Calculated properties

When cubic Al$_4$Cu$_4$AuAg$_3$Mn$_4$ [P$\bar{4}$3m, #215] is calculated with GGA-PBEsol, the heat of formation is -0.03 eV/atom.
When As$_{\mathrm{O}}$ (site 1 of 4) in orthorhombic VTaO$_5$ [Pnma, #62] (substituted fraction x = 1/20) is calculated with r²SCAN (remark: doubtful), the net spin magnetisation per cell is 0.500 μB and the max. atomic spin moment m$_s$ is 0.234 μB.
We ran r²SCAN on the (100) surface of Sc5Fe [C2/m] (10.2 Å film) and found that its surface energy γ is 1.10 J m-2.
When a 2D sheet of monoclinic Pt$_2$ZrSe$_4$Te$_2$ [Cm, #8] (2-layer-thick film) is calculated with HLE17, the calculated bandgap is 0.00 eV.
We ran r²SCAN+D3(BJ) on Sn substituting for P in Be2PN3 [Cmc21] (1 in 6) (remark: doubtful) and found that its net spin magnetisation per cell is 0.333 μB and its max. atomic spin moment m$_s$ is 0.045 μB.
We ran r²SCAN on orthorhombic Ga$_3$AlPd$_{10}$Mg$_2$ [Amm2, #38] and found that its calculated bandgap is 0.00 eV.
When neutral V$_{\mathrm{Au}}$ in tetragonal Al$_3$AuNi$_4$ [P4/mmm, #123] (32-site supercell) is calculated with r²SCAN, the mean radial displacement of the defect's first coordination shell (positive outward) is -0.054 Å and the maximum displacement of a host atom from its unrelaxed position is 0.068 Å.
We ran HISS on the (100) surface of Ir8Cu [I4/mmm] (12.1 Å film) and found that its calculated bandgap is 0.00 eV.